DFT results

According to DFT (PBEsol), Y-doped tetragonal ZrO₂ (P42/nmc, 6.25% cation substitution, 1.56% of O sites vacant for charge compensation) with dopants sequentially filling adjacent cation planes perpendicular to the b axis of the polar phase (stress-free, Zr30Y2O63 cell) has a mean optical permittivity of 5.50. At the r2SCAN meta-GGA level, tetragonal (P42/nmc) ZrO₂ co-doped with La on 6.25% and Si on 3.12% of the cation sites, with compensating vacancies on 1.56% of the O sites (stress-free, one quasi-random Zr29La2SiO63 cell) (remark: not checked against measurements) shows a mean optical permittivity of 4.97. At the DFT-LDA level, t-Hf₀.₇₅Zr₀.₂₅O₂:Sc (P42/nmc) with 6.25% Sc on the cation sublattice and 1.56% charge-compensating V_O on the O sublattice (stress-free, one quasi-random Hf23Zr7Sc2O63 cell) (remark: not checked against measurements) shows a mean optical permittivity of 5.29. At the DFT (PBEsol) level, tetragonal (P42/nmc) ZrO₂ co-doped with Gd on 6.25% and Ti on 3.12% of the cation sites, with compensating vacancies on 1.56% of the O sites (stress-free, one quasi-random Zr29Gd2TiO63 cell) (remark: not checked against measurements) shows a mean optical permittivity of 5.54. At the HSE06 hybrid DFT level, tetragonal (P42/nmc) HfO2 with Eu on 6.25% of the cation sites and compensating vacancies on 1.56% of the O sites (stress-free, one quasi-random Hf30Eu2O63 cell) (remark: not checked against measurements; the tetragonal cell is distorted, and is tetragonal only on average; the cell is held, and may deform if free) shows a mean optical permittivity of 4.39. At the r2SCAN+rVV10 level, polar orthorhombic Hf₀.₅Zr₀.₅O₂ with Ti substituting for 9.38% of the cations (stress-free, one quasi-random Zr15Hf14Ti3O64 cell) (remark: not checked against measurements) shows a mean optical permittivity of 5.07. According to HSE06 hybrid DFT, aluminum- and cerium-doped Pca2_1 Hf₀.₅Zr₀.₅O₂ with the two dopants on 6.25% and 3.12% of the cation sites respectively and 1.56% of the O sites vacant for charge compensation (stress-free, one quasi-random Zr15Hf14Al2CeO63 cell) (remark: not checked against measurements) has a mean optical permittivity of 4.51. According to r2SCAN+rVV10, t-Hf₀.₅Zr₀.₅O₂:Ca (P42/nmc) with 3.12% Ca on the cation sublattice and 1.56% charge-compensating V_O on the O sublattice (clamped to the polar phase's (111) plane at -1% biaxial strain, in its own lowest orientation, one quasi-random Zr16Hf15CaO63 cell) (remark: not checked against measurements; the tetragonal cell is distorted, and is tetragonal only on average) has a mean optical permittivity of 4.86. At the DFT-LDA level, Ti-doped tetragonal Hf₀.₅Zr₀.₅O₂ (P42/nmc) with 3.12% of the cation sites substituted (stress-free, one quasi-random Zr16Hf15TiO64 cell) (remark: not checked against measurements) shows a mean optical permittivity of 5.46. According to DFT (PBEsol), tetragonal (P42/nmc) ZrO₂ co-doped with Y on 6.25% and Gd on 6.25% of the cation sites, with compensating vacancies on 3.12% of the O sites (stress-free, one quasi-random Zr28Y2Gd2O62 cell) (remark: not checked against measurements) has a mean optical permittivity of 5.40. According to r2SCAN+rVV10, tetragonal Hf₀.₅Zr₀.₅O₂ (P42/nmc) (clamped to the polar phase's (101) plane at -3% biaxial strain, in its own lowest orientation, one quasi-random Hf16Zr16O64 cell) (remark: not checked against measurements) has a mean optical permittivity of 4.92. According to r2SCAN meta-GGA, 6.25 cat.% Sr-doped monoclinic (P21/c) HfO₂ with charge-compensating vacancies on 3.12% of the oxygen sites and the dopants filling consecutive cation planes perpendicular to the c axis of the polar phase (stress-free, Hf30Sr2O62 cell) (remark: not checked against measurements) has a mean optical permittivity of 4.44. At the r2SCAN meta-GGA level, monoclinic (P21/c) Hf0.5Zr0.5O2 with W on 12.5% of the cation sites and compensating vacancies on 6.25% of the cation sites (stress-free, one quasi-random Zr14Hf12W4O64 cell) (remark: not checked against measurements) shows a mean optical permittivity of 4.80. According to DFT (PBEsol), tetragonal (P42/nmc) ZrO2 with Ca on 6.25% of the cation sites and compensating vacancies on 3.12% of the O sites (clamped to the polar phase's (111) plane at -2% biaxial strain, in its own lowest orientation, one quasi-random Zr30Ca2O62 cell) (remark: not checked against measurements; the tetragonal cell is distorted, and is tetragonal only on average) has a mean optical permittivity of 5.41. At the DFT (PBEsol) level, monoclinic (P21/c) ZrO2 with Yb on 6.25% of the cation sites and compensating vacancies on 1.56% of the O sites (stress-free, one quasi-random Zr30Yb2O63 cell) (remark: not checked against measurements) shows a mean optical permittivity of 5.21. According to HSE06 hybrid DFT, indium-doped HfO₂ in the polar Pca2_1 phase, In on 12.5% of cation sites with compensating V_O on 3.12% of O sites (stress-free, one quasi-random Hf28In4O62 cell) (remark: not checked against measurements) has a mean optical permittivity of 4.34. According to DFT-LDA, polar o-ZrO₂ co-doped with cation-site Gd (3.12%) and anion-site F (1.56%) (stress-free, one quasi-random Zr31GdO63F cell) (remark: not checked against measurements) has a mean optical permittivity of 5.44. At the r2SCAN+rVV10 level, polar orthorhombic (Pca21) ZrO₂ with Y on 3.12% of the cation sites and Ta on 3.12% of the cation sites (stress-free, one quasi-random Zr30YTaO64 cell) (remark: not checked against measurements) shows a mean optical permittivity of 5.05. According to r2SCAN+rVV10, t-HfO₂:Er (P42/nmc) with 6.25% Er on the cation sublattice and 1.56% charge-compensating V_O on the O sublattice (clamped to the polar phase's (111) plane at 0% biaxial strain, in its own lowest orientation, one quasi-random Hf30Er2O63 cell) (remark: not checked against measurements; the tetragonal cell is distorted, and is tetragonal only on average) has a mean optical permittivity of 4.70. According to r2SCAN meta-GGA, t-ZrO₂:Be (P42/nmc) with 3.12% Be on the cation sublattice and 1.56% charge-compensating V_O on the O sublattice (clamped to the polar phase's (001) plane at -2% biaxial strain, in its own lowest orientation, one quasi-random Zr31BeO63 cell) (remark: not checked against measurements) has a mean optical permittivity of 5.00. At the HSE06 hybrid DFT level, monoclinic ZrO₂, space group P21/c, doped with beryllium (9.38% of cation sites) and containing 4.69% compensating oxygen vacancies (stress-free, one quasi-random Zr29Be3O61 cell) (remark: not checked against measurements) shows a mean optical permittivity of 4.27. At the r2SCAN+rVV10 level, tetragonal (P42/nmc) ZrO₂ co-doped with Y on 3.12% and Ga on 3.12% of the cation sites, with compensating vacancies on 1.56% of the O sites (stress-free, one quasi-random Zr30YGaO63 cell) (remark: not checked against measurements) shows a mean optical permittivity of 5.03. At the r2SCAN+rVV10 level, tetragonal (P42/nmc) ZrO2 with Ba on 6.25% of the cation sites and compensating vacancies on 3.12% of the O sites (clamped to the polar phase's (111) plane at +2% biaxial strain, in its own lowest orientation, one quasi-random Zr30Ba2O62 cell) (remark: not checked against measurements; the tetragonal cell is distorted, and is tetragonal only on average) shows a mean optical permittivity of 5.00. At the HSE06 hybrid DFT level, polar orthorhombic (Pca21) Hf0.5Zr0.5O2 with La on 6.25% of the cation sites and P on 6.25% of the cation sites (stress-free, one quasi-random Hf14Zr14La2P2O64 cell) (remark: not checked against measurements; the polar phase is strongly distorted; a more distorted form of the stress-free polar phase is lower) shows a mean optical permittivity of 4.38. At the DFT-LDA level, polar orthorhombic (Pca21) ZrO₂ with La on 6.25% of the cation sites and compensating vacancies on 1.56% of the O sites, with the dopants filling adjacent cation planes in turn, normal to the polar phase's b axis (stress-free, Zr30La2O63 cell) (remark: not checked against measurements) shows a mean optical permittivity of 5.45. At the HSE06 hybrid DFT level, polar orthorhombic (Pca21) ZrO₂ with Sr on 3.12% of the cation sites and W on 3.12% of the cation sites (stress-free, one quasi-random Zr30SrWO64 cell) (remark: not checked against measurements) shows a mean optical permittivity of 4.69. At the HSE06 hybrid DFT level, polar orthorhombic (Pca21) HfO2 with Al on 6.25% of the cation sites, Y on 6.25% of the cation sites and compensating vacancies on 3.12% of the O sites (stress-free, one quasi-random Hf28Al2Y2O62 cell) (remark: not checked against measurements; the polar phase is strongly distorted; the cell is held, and may deform if free) shows a mean optical permittivity of 4.27. At the DFT (PBEsol) level, tetragonal (P42/nmc) ZrO₂ co-doped with La on 3.12% and Y on 3.12% of the cation sites, with compensating vacancies on 1.56% of the O sites (stress-free, one quasi-random Zr30LaYO63 cell) (remark: not checked against measurements) shows a mean optical permittivity of 5.51. At the DFT (PBEsol) level, polar orthorhombic HfO₂ with Si substituting for 9.38% of the cations (stress-free, one quasi-random Hf29Si3O64 cell) (remark: not checked against measurements; the cell is held, and may deform if free) shows a mean optical permittivity of 4.99. At the HSE06 hybrid DFT level, tetragonal (P42/nmc) HfO2 with Al on 12.5% of the cation sites and Ta on 12.5% of the cation sites (stress-free, one quasi-random Hf24Al4Ta4O64 cell) (remark: not checked against measurements; the tetragonal cell is distorted, and is tetragonal only on average) shows a mean optical permittivity of 4.31. According to r2SCAN meta-GGA, polar orthorhombic (Pca21) HfO2 with Sb on 18.8% of the cation sites and compensating vacancies on 4.69% of the O sites (stress-free, one quasi-random Hf26Sb6O61 cell) (remark: not checked against measurements) has a mean optical permittivity of 4.97. At the r2SCAN+rVV10 level, t-ZrO₂:Ba (P42/nmc) with 3.12% Ba on the cation sublattice and 1.56% charge-compensating V_O on the O sublattice (clamped to the polar phase's (001) plane at +1% biaxial strain, in its own lowest orientation, one quasi-random Zr31BaO63 cell) (remark: not checked against measurements; the tetragonal cell is distorted, and is tetragonal only on average) shows a mean optical permittivity of 4.97.